- magnesia, Hᵢ–Hᵢ complex, charge +1, spin 1/2, about D2h symmetry, nucleus: Mg with 2 H at 1.91 Å and 4 O at 1.95 to 2.07 Å, 2.51 Å from the atom with the most spin, mean of 2 alike: HSE06 hybrid DFT (remark: this charge is never the stable one) ²⁵Mg nuclear quadrupole coupling constant 3.60 MHz, quadrupolar asymmetry parameter ηQ 0.68, Voronoi atomic spin population ρ 0.022 electrons, spin-up minus spin-down s occupation in the atom's PAW sphere 0.008 electrons, integrated p spin density inside the atomic PAW sphere 0.009 electrons, d contribution to the site's PAW-sphere spin magnetisation 0.005 electrons
- β-silicon nitride, Mg_Si–O_N complex, charge +1, spin 1, on the N site with 3 Si at a mean 1.74 Å, about C1 symmetry, nucleus: Mg with 3 N at 1.90 to 2.01 Å and 1 O at 1.94 Å, part of the defect, 1.97 Å from the atom with the most spin: DD-PBE0 on HSE06 geometries ²⁵Mg nuclear quadrupole coupling constant -10.5 MHz, Voronoi atomic spin population ρ -0.001 electrons
- 4H-silicon carbide in P6₃mc, Mg_Si defect, 4H polytype, charge -1, spin 1/2, on the quasi-cubic site of Si, about Cs symmetry, nucleus: Mg with 4 C at 2.06 to 2.18 Å, part of the defect, 2.18 Å from the atom with the most spin: PBEsol on HSE06 geometries (remark: a mean over unlike nuclei or directions) ²⁵Mg nuclear quadrupole coupling constant 11.8 MHz, Voronoi atomic spin population ρ 0.044 electrons
- tetragonal SrTiO3 in I4/mcm, Mg on Ti's site, charge -1, spin 1/2, about C1 symmetry, nucleus: Mg with 6 O at 2.02 to 2.10 Å, part of the defect, 2.1 Å from the atom with the most spin: r2SCAN on HSE06 geometries (remark: this charge is never the stable one; some of the distortion may be the host's own) ²⁵Mg nuclear quadrupole coupling constant 2.95 MHz, Voronoi atomic spin population ρ 0.002 electrons